CH3C(C)CC(CH)CH3(a) → CH3C(C)CCCH3(a) + CH(a) on the ruthenium (10-11) surface; rev-vdW-DF2 (remark: not checked against measurements); reaction energy (each species adsorbed separately) -0.81 eV